r2SCAN+D3(BJ) run on ScAlSe3 in P3m1 finished: hole effective mass m_h* harmonically averaged over directions = 0.503 m0
PBE run on rhombohedral HgMgSeTe(11-20) surface in R3m, thickness t = 11.2 Å finished: CBM depth below vacuum = 4.19 eV
WC run on monoclinic tin platinum selenide SnPtSe4 in P2/m, 2D sheet, 2-layer slab finished: CBM depth below vacuum = 4.63 eV
vdW-DF-cx run on monoclinic MoS3SeW in Cm, 2D sheet, thickness 1 layer finished: m_e* = 0.46 m0
optB86b-vdW run on trigonal S3SeTi2 in P3m1, neutral Se vacancy defect (VSe), supercell size: 24 atoms, reference: pure elements (remark: doubtful: it includes the strain energy of another functional's geometry) finished: formation energy = 1.11 eV
PBE run on orthorhombic BaN2Si in Cmce (remark: doubtful: it includes the strain energy of another functional's geometry) finished: formation energy per atom = -1.16 eV/atom
PBEsol run on rutile GeO2, neutral interstitial H (H_i), supercell of 24 atoms, under germanium-rich conditions finished: formation energy = 1.61 eV
rigid-ion Morse (force field) run on Ti2SnGeO8 in P-1 finished: VRH shear modulus G = 134.5 GPa, Hill Young's modulus E_H = 339.2 GPa, highest Γ-point phonon frequency of the simulation cell = 900.2 cm^-1, ν (Hill average) = 0.261, polycrystalline P-wave velocity = 8.738 km s⁻¹, polycrystalline shear wave velocity = 4.968 km s⁻¹